We ran rVV10 on CTe2 [Cmce] (at 3 GPa) and found that its cell volume per atom is 27.1 A^3/atom. We ran r2SCAN on In2GaPBi2 [I-4m2] (sheared by +2.4% between the [001] and [110] axes) and found that its average nearest-neighbor distance is 2.674 Å, its shortest In–neighbor distance in the first coordination shell is 2.623 Å and its longest In bond length in the first coordination shell is 2.885 Å. We ran PBEsol on Co4RhNiAl6 [Imm2] (-1% uniaxial strain parallel to [001]) and found that its near-Fermi-level density of states (DOS, window half-width ≈ 0.4 eV) is 0.515 states/eV per atom, its spin polarisation near the Fermi level is 7.02 %, its highest spin magnetic moment among all atomic sites is 0.227 μB, its strain-induced change in total energy is 0.802 meV/atom and its stress along the uniaxial loading direction (positive for tension) is -2.281 GPa. When carbon diselenide [Pnma] is calculated with r2SCAN+rVV10, the cell volume per atom is 28.6 A^3/atom.